Simulation summary

rev-vdW-DF2 gives CH3NHCHC(ads) on Ni(111) a shortest bond from adsorbate C to surface Ni of 1.84 Å, a shortest bond from adsorbate N to surface Ni of 2.05 Å, a C-C bond length within the adsorbate of 1.40 Å, a C-H bond length within the adsorbate of 1.10 Å, a longest C-N bond length within the adsorbate of 1.48 Å and a N-H bond length within the adsorbate of 1.03 Å.